Y4Rh3Si in Pmm2 by DFT (r2SCAN) (remark: metallic, and in good metals electrons carry most of the heat) => B/G ratio 4.01, v_l 4.35 km/s, transverse speed of sound 1.88 km/s, average sound velocity 2.13 km/s, Debye temperature T_D 228 K, minimum lattice contribution to the thermal conductivity 0.58 W/(m·K)